Compound	Case	Method	Remark	Shortest cell edge in the pseudocubic setting [Å]	b_pc (a_pc ≤ b_pc ≤ c_pc) [Å]	Maximum pseudocubic lattice parameter [Å]
tetragonal (P42/nmc) Hf0.75Zr0.25O2 with Mg on 6.25% of the cation sites and compensating vacancies on 3.12% of the O sites	stress-free, one quasi-random Hf23Zr7Mg2O62 cell	r²SCAN+rVV10	not checked against measurements; the tetragonal cell is distorted, and is tetragonal only on average	5.067	5.068	5.141
antipolar Pbca phase of HfO2 with Ca and W substituted on 6.25% and 6.25% of the cation sites, respectively	stress-free, Hf28Ca2W2O64 SQS supercell, one configuration	r²SCAN	not checked against measurements	5.016	5.075	5.229